{"formula": "monoclinic As₄Ca₅P₄ (010) surface", "sg": "C2/m", "case": "18.1 Å film", "xc": "DFT-HSE06", "surface energy σ [J/m²]": 0.6}
{"formula": "Pb5S2Se3", "sg": "Immm", "case": "(100) surface, 8.5 Å film", "xc": "DFT-HSE06", "surface energy σ [J/m²]": 0.2}
{"formula": "orthorhombic GePtTe (010) surface", "sg": "Pca2₁", "case": "12.6 Å film", "xc": "DFT-r2SCAN", "surface energy σ [J/m²]": 0.6}
{"formula": "tetragonal Ru₃Ti₂Y (110) surface", "sg": "P4/mmm", "case": "8.8 Å film", "xc": "MS-PBEl", "remark": "doubtful: it includes the strain energy of another functional's geometry", "surface energy σ [J/m²]": 2.1}
{"formula": "rhombohedral F₆PdRb (11-20) surface", "sg": "R-3m", "case": "11.6 Å film", "xc": "vdW-DF3-opt1", "remark": "doubtful: it includes the strain energy of another functional's geometry", "surface energy σ [J/m²]": 0.2}
{"formula": "cubic AcHO (110) surface", "sg": "F-43m", "case": "10.3 Å film", "xc": "DFT-r2SCAN", "surface energy σ [J/m²]": 0.8}
{"formula": "Ba2AuO4", "sg": "I4/mmm", "case": "(001) surface, 19.3 Å film", "xc": "DFT-HSE06", "remark": "doubtful: it includes the strain energy of another functional's geometry", "surface energy σ [J/m²]": 0.5}
{"formula": "rhombohedral Ga₄LaNiRh₂ (10-10) surface", "sg": "R-3m", "case": "6.0 Å film", "xc": "PET-OMat-S (machine-learned potential)", "surface energy σ [J/m²]": 1.3}
{"formula": "Rb2CaSn2Se4", "sg": "C2/m", "case": "(100) surface, 7.7 Å film", "xc": "DFT-r2SCAN", "surface energy σ [J/m²]": 0.2}
{"formula": "tetragonal COTi₂ (110) surface", "sg": "I4₁/amd", "case": "9.0 Å film", "xc": "SCAN+rVV10", "remark": "doubtful: it includes the strain energy of another functional's geometry", "surface energy σ [J/m²]": 3.1}
{"formula": "monoclinic CoSi₂Ta₂ (100) surface", "sg": "C2/m", "case": "16.8 Å film", "xc": "DFT-HSE06", "remark": "doubtful: it includes the strain energy of another functional's geometry", "surface energy σ [J/m²]": 2.7}
{"formula": "imiterite Ag₂HgS₂ (010) surface", "case": "3.9 Å film", "xc": "DFT-r2SCAN", "surface energy σ [J/m²]": 0.5}
{"formula": "tetragonal Co₃Ta (100) surface", "sg": "I4/mmm", "case": "9.0 Å film", "xc": "SevenNet-0 (machine-learned potential)", "surface energy σ [J/m²]": 2.2}
{"formula": "orthorhombic MoNbSi (001) surface", "sg": "Pnma", "case": "12.0 Å film", "xc": "DFT-PBEsol", "surface energy σ [J/m²]": 2.7}
{"formula": "trigonal OSn₂Ti₆ (0001) surface", "sg": "P-3m1", "case": "14.2 Å film", "xc": "DFT-PBEsol", "surface energy σ [J/m²]": 2.0}
{"formula": "monoclinic Mo₃Ti₄ (100) surface", "sg": "C2/m", "case": "9.5 Å film", "xc": "DFT-r2SCAN", "surface energy σ [J/m²]": 2.6}
{"formula": "Hf2Au8Zn", "sg": "Immm", "case": "(010) surface, 9.8 Å film", "xc": "r²SCAN+SOC", "remark": "doubtful: it includes the strain energy of another functional's geometry", "surface energy σ [J/m²]": 1.3}
{"formula": "tetragonal Ir₂Ti₃W (110) surface", "sg": "P4/mmm", "case": "8.8 Å film", "xc": "DFT-PBEsol", "surface energy σ [J/m²]": 2.5}
{"formula": "rhombohedral LaMg₂Sn₂Zn₂ (11-20) surface", "sg": "R-3m", "case": "11.7 Å film", "xc": "r²SCAN+SOC", "remark": "doubtful: it includes the strain energy of another functional's geometry", "surface energy σ [J/m²]": 0.7}
{"formula": "trigonal AuCo₂CuSn₄ (10-10) surface", "sg": "P-3m1", "case": "10.5 Å film", "xc": "SevenNet-0 (machine-learned potential)", "surface energy σ [J/m²]": 0.8}
{"formula": "orthorhombic BiLaTe (100) surface", "sg": "Pnma", "case": "12.0 Å film", "xc": "DFT-r2SCAN", "surface energy σ [J/m²]": 1.0}
{"formula": "monoclinic Cl₂CsFHg (010) surface", "sg": "P2₁/m", "case": "11.2 Å film", "xc": "MS-B86bl", "remark": "doubtful: it includes the strain energy of another functional's geometry", "surface energy σ [J/m²]": 0.0}
{"formula": "orthorhombic CdMgSSe (010) surface", "sg": "Pmc2₁", "case": "21.5 Å film", "xc": "vdW-DF-cx", "remark": "doubtful: it includes the strain energy of another functional's geometry", "surface energy σ [J/m²]": 0.5}
{"formula": "orthorhombic AgLa₂Mg₄Pt (110) surface", "sg": "Amm2", "case": "7.8 Å film", "xc": "r²SCAN+D3(BJ)", "surface energy σ [J/m²]": 1.3}